{"compound": "K4Na2AsP", "space_group": "No. 187", "method": "r²SCAN0", "cell volume per atom [Å³/atom]": 31.0}
{"compound": "In3N2P", "space_group": "No. 156", "system": "under uniaxial strain of +3% in the [11-20] direction, other dimensions fixed", "method": "SevenNet-0 (machine-learned potential)", "strain energy Es [meV per atom]": 6.542, "applied uniaxial stress (σ > 0 for tension) [GPa]": 3.618}
{"compound": "Zn2Si", "space_group": "No. 164", "method": "LDA", "N(E) within ~0.2 eV of EF [states/eV per atom]": 0.324, "average electron speed at the Fermi level [10⁵ m/s]": 11.95}
{"compound": "Fe5NiGa2", "space_group": "No. 139", "system": "(100)-plane biaxial strain: -2%", "method": "r2SCAN", "remark": "without LO-TO splitting", "maximum zone-center phonon frequency (no LO-TO splitting) [cm-1]": 332}
{"compound": "Cd2Mg3S3Se2", "space_group": "Imm2", "method": "HSEsol", "effective mass of electrons [m0]": 0.20}
{"compound": "SrO2", "space_group": "No. 63", "system": "uniaxial strain ∥ [001]: +0.75%", "method": "GW (G₀W₀@HSE06)", "calculated lowest direct bandgap [eV]": 6.238}
{"compound": "ScClIBr", "space_group": "No. 5", "method": "r²SCAN+D3(BJ)", "harmonic average of the effective mass of holes over crystal directions [m0]": 1.079, "frequency of the highest optical mode at Γ in the computed cell [cm-1]": 316.5, "excess enthalpy over a mechanical mixture of C2/m ScClI2 and C2/m ScClBr2 [meV per atom]": 4.098}
{"compound": "Hf2NbIn", "space_group": "No. 65", "method": "MS0", "calculated bandgap [eV]": 0.00}